First-principles data

tetragonal niobium phosphide (NbP) (I4₁md), freestanding 0.66-nm-thick (112)-oriented thin film, 6 atomic planes, asymmetric terminations, Nb-terminated upper surface with an ordered array of 3.4 H adatoms per nm², 300 K, current parallel to [1-10] by PBEsol + non-self-consistent spin-orbit coupling on rescaled r²SCAN geometries (remark: not checked against measurements; for the clean film: functionals differ widely on its moments) => fraction of the adsorbate-free film's ballistic conductance along the same lattice direction 0.580
cubic scandium trialuminide (Al₃Sc) (Pm-3m), freestanding 0.71-nm-thick (111)-oriented thin film, 3 atomic planes, ordered array of 3.5 Cl adatoms per nm² on the upper surface, at 300 K, current flow in the [1-21] direction by RPBE on rescaled r²SCAN geometries (remark: not checked against measurements; for the clean film: very sensitive to the Fermi level) => fraction of the adsorbate-free film's ballistic conductance along the same lattice direction 1.04